{"formula": "amorphous SiO2 with 4.1 OH per nm²", "case": "reaction O-H* + Hf(NMe2)4 → O-Hf(NMe2)3* + HNMe2 (Hf(NMe2)4 = tetrakis(dimethylamido)hafnium) at a full inhibitor layer of trimethoxy(propyl)silane (bound by Si(nPr)(OMe)3 + H* → SiC5H13O2* + CH4O; 2.8 per nm²), less one molecule per cell,, 1.45 nm² cell, gas at 10 Pa", "xc": "transition-state theory on r2SCAN+rVV10", "remark": "not checked against measurements; one patch of a glass that a learned potential made; the slab has a lower form; with estimated vibrations", "Arrhenius activation energy of the reaction from the adsorbed state (250 °C) [eV]": 0.03, "log10 of the prefactor of the reaction from the adsorbed state in s⁻¹ (250 °C)": 10.9, "log10 of the rate constant of the reaction from the adsorbed state in s⁻¹ (250 °C)": 10.6, "log10 of the reverse rate constant in s⁻¹ (250 °C)": 2.6, "Arrhenius activation energy of desorption of the gaseous product (250 °C) [eV]": 0.68, "log10 of the prefactor of desorption of the gaseous product in s⁻¹ (250 °C)": 15.8}
{"formula": "clean Ru(0001) surface", "case": "reaction HfCl4 → HfCl3* + Cl* at a full inhibitor layer of hexafluoroacetylacetone (enol) (bound by Hhfac → C5HO2F6* + ½ H2; 2.5 per nm²), less one molecule per cell,, 10 Pa gas pressure, 1.57 nm² cell", "xc": "transition-state theory on optB88-vdW//r2SCAN+rVV10", "remark": "not checked against measurements; with estimated vibrations", "Arrhenius activation energy of the reaction from the adsorbed state (250 °C) [eV]": 0.41, "log10 of the rate constant of the reaction from the adsorbed state in s⁻¹ (250 °C)": 9.1, "log10 of the reverse rate constant in s⁻¹ (250 °C)": 9.4, "log10 of the forward rate per site in s⁻¹, ignoring the reverse reaction (250 °C)": 4.1}
{"formula": "amorphous Si3N4 with 4.3 NH2 and 4.3 NH per 100 Å² of surface", "case": "reaction N-H* + IiPr → N* and (IiPr·H)* (IiPr = 1,3-diisopropylimidazol-2-ylidene), 10 Pa gas pressure, 2.33 nm² cell", "xc": "transition-state theory on HSE06-D3(BJ)//r2SCAN+rVV10", "remark": "r2SCAN+rVV10 missed its lab check on sticking probabilities; its edge-sharing tetrahedra may be unusually reactive; one patch of a glass that a learned potential made; the slab has a lower form", "Arrhenius activation energy of the reaction from the adsorbed state (250 °C) [eV]": 0.45, "log10 of the rate constant of the reaction from the adsorbed state in s⁻¹ (250 °C)": 7.9, "log10 of the reverse rate constant in s⁻¹ (250 °C)": 12.1, "log10 of the forward rate per site in s⁻¹, ignoring the reverse reaction (250 °C)": 4.2}